Compound  Symmetry  Method  Electronic DOS at the Fermi energy [per eV per atom]
monoclinic Pd3Pt4Cu  C2/m  r2SCAN  1.33
Hg3Tl4S2  C2/m  r2SCAN+rVV10  0.11
rhombohedral Rb2UTe3O12  R-3m  r2SCAN  0.090
Ce2GeNbN5  Cmc21  r2SCAN  0.47
hexagonal LaGe3  P63/mmc  r2SCAN  0.40
hexagonal ScPtSn  P-62c  r2SCAN  0.43
rhombohedral CaY2Pt9  R-3m  r2SCAN  0.75
triclinic Mn2FeRuN4  P1  r2SCAN  0.45
CeOs2  Fd-3m  r2SCAN  0.90
FePd5Au2  I4/mmm  r2SCAN  0.68
orthorhombic Ca5Ga6  Cmmm  r2SCAN  0.57
monoclinic Y6NiSe5  C2/m  r2SCAN  0.28
tetragonal PtAlCrO6  P42nm  r2SCAN  0.089
orthorhombic Mg8Ga2Al  Immm  r2SCAN  0.36
rhombohedral Mg2Pt3Si2  R3m  r2SCAN  0.51
SrLa2Pt2  P4/mbm  r2SCAN  0.80